Task: estimate the r2SCAN+rVV10 result for SrBaSbF [P2<sub>1</sub>/c] (NSP calculation).
Answer: calculated least direct gap 1.11 eV

Task: estimate the HSE06 result for AuP [I4<sub>1</sub>/acd].
Answer: calculated least direct gap 0.37 eV